DFT results

We ran PBE on yttrium copper oxide (YCu2O4) (#15) and found that its magnetic moment is 0.00 Bohr magnetons per atom.

We ran r²SCAN on potassium silver barium telluride (KAg2BaTe4) (#107) and found that its magnetic moment is 0.00 Bohr magnetons per atom.

We ran r²SCAN on cesium silver fluoride (CsAgF4) (#12) and found that its magnetic moment is 0.00 Bohr magnetons per atom.

When calcium thorium iodide (CaTh2I6) (#12) is calculated with r²SCAN+rVV10, the magnetic moment is 0.00 Bohr magnetons per atom.

When barium platinum silicide (BaPt2Si2) (#129) is calculated with PBE, the magnetic moment is 0.00 Bohr magnetons per atom.

When cesium sodium telluride (Cs6Na2Te) (#225) is calculated with PBE, the magnetic moment is 0.00 Bohr magnetons per atom.

When lithium strontium bromide (LiSrBr3) (#62) is calculated with r²SCAN+rVV10, the magnetic moment is 0.00 Bohr magnetons per atom.

When ordered Hg0.5Zn0.5O (#119) is calculated with r²SCAN, the magnetic moment is 0.00 Bohr magnetons per atom.

We ran r²SCAN+rVV10 on ordered RuBr2.5Cl6.5 (#1) (remark: the magnetic order is undecided) and found that its magnetic moment is 0.00 Bohr magnetons per atom.

When KNaSi8 (P21/c) is calculated with r²SCAN+rVV10, the magnetic moment is 0.00 Bohr magnetons per atom.

When cesium chromium osmium phosphide (Cs4CrOsP4) (#12) is calculated with r²SCAN+rVV10, the magnetic moment is 0.00 Bohr magnetons per atom.

We ran rev-vdW-DF2 on HS2Br3 (#1) and found that its magnetic moment is 0.00 Bohr magnetons per atom.

When La4O4Te3Br4 (#3) is calculated with r²SCAN+rVV10, the magnetic moment is 0.00 Bohr magnetons per atom.

We ran r²SCAN on IrAgPb (Pnma) and found that its magnetic moment is 0.00 Bohr magnetons per atom.

We ran PBE on gadolinium palladium silicide (GdPd2Si) (#62) and found that its magnetic moment is 1.77 Bohr magnetons per atom.

When Heusler Cu2MnIn is calculated with PBE, the magnetic moment is 0.94 Bohr magnetons per atom. Experiment gives it a saturation moment per atom of 0.988 μB (L21, spontaneous magnetisation at 4.2 or 5 K).

We ran r²SCAN on CaAu4Bi intermetallic (#216) and found that its magnetic moment is 0.00 Bohr magnetons per atom.

We ran r²SCANh on aluminum chromium oxide (Al3CrO6) (#146) and found that its magnetic moment is 0.00 Bohr magnetons per atom.

When cesium niobium telluride (Cs3NbTe4) (#114) is calculated with r²SCAN, the magnetic moment is 0.00 Bohr magnetons per atom.

When Cu3ZnS8 (R-3) is calculated with r²SCAN+rVV10, the magnetic moment is 0.00 Bohr magnetons per atom.

When barium bismuth telluride (Ba2BiTe) (#141) is calculated with r²SCAN+rVV10, the magnetic moment is 0.00 Bohr magnetons per atom.

We ran r²SCAN+rVV10 on protactinium cadmium arsenide (Pa2CdAs4) (#122) and found that its magnetic moment is 0.00 Bohr magnetons per atom.

We ran r²SCAN+rVV10 on Li2PdF6 (C2/m) and found that its magnetic moment is 0.00 Bohr magnetons per atom.

We ran PBE on ZrBH (#194) and found that its magnetic moment is 0.00 Bohr magnetons per atom.

We ran r²SCAN+rVV10 on RaMnO2 (Cmcm) and found that its magnetic moment is 0.00 Bohr magnetons per atom.

We ran r²SCAN0 on CsSiBO4 (Pna21) and found that its magnetic moment is 0.00 Bohr magnetons per atom.

We ran r²SCAN on LuNiPb intermetallic (#189) and found that its magnetic moment is 0.00 Bohr magnetons per atom.

We ran r²SCAN on PrAg5Zn (I-4m2) (remark: 4f moments left out) and found that its magnetic moment is 0.00 Bohr magnetons per atom.

When barium titanium sulfide (Ba3TiS5) (#140) is calculated with PBE, the magnetic moment is 0.00 Bohr magnetons per atom.

When La7Sb3As6 (#225) is calculated with r²SCAN, the magnetic moment is 0.00 Bohr magnetons per atom.

When CeTcB2 (Pnma) is calculated with r²SCAN, the magnetic moment is 0.00 Bohr magnetons per atom.

When GdRe4GeSi (#65) is calculated with r²SCAN, the magnetic moment is 0.00 Bohr magnetons per atom.